First-principles data

| Crystal | Space group | Functional | Atomic volume [Å³ per atom] |
|---|---|---|---|
| Ti36MgSi17N18 | P-6m2 | r2SCAN | 12.3 |